First-principles data

Calculations on the reaction Ru(tmm)(CO)3 → Ru(tmm)(CO)2* + CO (Ru(tmm)(CO)3 = tricarbonyl(trimethylenemethane)ruthenium) at a full inhibitor layer of acetic acid (bound by AcOH + OH* → C2H3O2* + H2O; 0.7 per nm²) on methylated amorphous SiO2 (a model of SiOCH), with 2.8 Si-CH3 and 1.4 OH per nm² (1.45 nm² cell) with HSE06-D3(BJ)//r2SCAN+rVV10 (remark: not checked against measurements; an unconfirmed saddle; one patch of a glass that a learned potential made; the slab may have a lower form) yield a transition-state energy (relative to the separated reactants) of 1.19 eV, an activation barrier (from the adsorbed state) of 1.78 eV and a shift of the transition-state energy by the inhibitor (inhibited less uninhibited surface, each at its best site) of 0.04 eV.